[WC] NbMo (space group #65), (100)-oriented surface, 9.7 Å film (remark: doubtful: it includes the strain energy of another functional's geometry): E_surf = 3.34 J m-2
[GGA-PBE] ZnSnPAs (space group #9), (010)-oriented surface, 12.3 Å film: E_surf = 0.59 J m-2